compound; space group; system; functional; remark; result; expt.
Ba2Pt6BSb; R-3m; neutral Ba vacancy, 30-atom cell; DFT (PBEsol); doubtful: it relaxed to a cell whose proportions differ from the given one's by over 8%; mean density of states in a window of roughly ±0.4 eV centred on EF 0.419 states/eV per atom; -
Sc₅SiTe₄; #87; (100) slab, 18.2 Å thick; hybrid DFT (HSE06); -; mean density of states in a window of roughly ±0.2 eV centred on EF 0.347 states/eV per atom; -
Ca-Pd-Ag compound Ca₅PdAg₄; #123; (101) slab, 3.5 Å thick; r2SCAN+D3(BJ); -; vacuum work function 3.11 eV; -
orthorhombic Pt₃Si; -; Al_Si, 1 out of 8; r2SCAN+rVV10+SOC; -; mean density of states in a window of roughly ±0.4 eV centred on EF 0.309 states/eV per atom; -
Zr₄C₂NO; #166; neutral Hᵢ, calculated in a cell of 32 atoms; hybrid DFT (HSE06); -; mean density of states in a window of roughly ±0.4 eV centred on EF 0.247 states/eV per atom; -
ruthenium niobium oxide (RuNbO₄); #166; -; PBEsol+DMFT; -; "largest paramagnetic-state d-shell local moment at long times 0.747 Bohr magnetons; max. instantaneous d moment 1.470 Bohr magnetons"; -
Cu₂AsO₄; #141; P_As, 1 out of 4; r2SCAN+D3(BJ); doubtful: it includes the strain energy of another functional's geometry; substitutional energy -3.58 eV; -
AlB₂N₃; #6; neutral V_Al (site 1 of 2), calculated in a cell of 48 atoms; hybrid DFT (HSE06); doubtful; calculated maximum bandgap in the neighbourhood of the Fermi energy 1.916 eV; -
Ag₂GeS₃; #9; (010) slab, 12.1 Å thick; HSEsol; -; electron affinity χ 4.48 eV; -
RhTeCl; #12; nanosheet, N = 2 layers; r2SCAN+D3(BJ); -; electron band mass 0.45 m_e; -
GaBiTe2; R-3m; (10-10) surface, 7.6 Å film; HISS; -; electron affinity χ 4.22 eV; -
KNaCdSnS₄; #82; -; PET-OMat-S+D3(BJ) (machine-learned potential); -; atomic volume 26.0 Å³/atom; -
C; R-3m; P substituting for C (site 1 of 2), 1 in 64; B1WC; doubtful; "calculated maximum bandgap in the neighbourhood of the Fermi energy 0.486 eV; calculated gap between the highest occupied and lowest unoccupied levels 0.486 eV"; C (diamond, Fd-3m): band gap = 5.47 eV (undoped)
In4AlP3Sb2; I-4m2; Ge substituting for Sb, 1 in 6; hybrid DFT (HSE06); doubtful: the k-mesh, or the interpolation on it, may be too coarse; calculated maximum bandgap in the neighbourhood of the Fermi energy 0.663 eV; -
Mn4Fe2PbSi; P-4m2; -; SOGGA11; doubtful; "mean density of states in a window of roughly ±0.4 eV centred on EF 0.991 states/eV per atom; DOS spin polarization near EF 45.53 %; largest atomic spin magnetic moment 2.740 Bohr magnetons"; -
ZrCrAlC; P-6m2; -; MACE-MPA-0 (machine-learned potential); -; "single-crystal elastic constant C44 118.8 GPa; Poisson's ratio νH in the Hill approximation 0.265; longitudinal sound speed in the polycrystalline material 7.030 km s⁻¹; transverse wave speed cT in a polycrystalline solid 3.975 km s⁻¹; ΘD (elastic) 548.0 K"; -
Ti5In2Bi; I4/mmm; -; vdW-DF3-opt2; -; mean density of states in a window of roughly ±0.2 eV centred on EF 0.926 states/eV per atom; -
radium magnesium antimonide (Ra₃Mg₂Sb₄); #12; Bi_Sb (3-fold site), 1 out of 16; PET-MAD-S 1.6+D3(BJ) (machine-learned potential); -; substitutional energy 0.40 eV; -
Y₃PTe₂; -; (101̄0)-oriented film, slab thickness of about 11 Å, surface indexed in the ordered cell; hybrid DFT (HSE06); -; vacuum work function 3.41 eV; -
Ba₄P₂S; #141; neutral V_Ba, calculated in a cell of 28 atoms; DFT (PBEsol); -; net spin magnetic moment per cell 2 Bohr magnetons; -
potassium calcium arsenide (KCaAs); #129; neutral V_As, 24-atom cell, μi = μi(pure element); DFT-LDA; doubtful: it includes the strain energy of another functional's geometry; E_form 3.69 eV; -
NiC₂N₂Se₂; #12; -; BEEF-vdW; -; atomic volume 19.4 Å³/atom; -
In₂TeSe; #164; nanosheet, N = 2 layers; DFT-LDA; -; electron affinity χ 4.96 eV; -
LaPt4CuGa2; R-3m; -; HISS; -; mean density of states in a window of roughly ±0.4 eV centred on EF 0.320 states/eV per atom; -